Ta2CN (P-3m1), neutral Ta vacancy (next to 3 C and 3 N), 32-atom cell by HSE06 => density of states N(E) averaged over approximately EF ± 0.4 eV 0.303 states/eV per atom